Computed values

Crystal & Case & Functional & Remark & Rhenium–nitrogen distance [Å] \\
\hline
gaseous Re(NMe2)⁺ & sextet, cation of: (dimethylamido)rhenium & ωB97X-D3(BJ) & a ground state's spin is unsure & 1.877 \\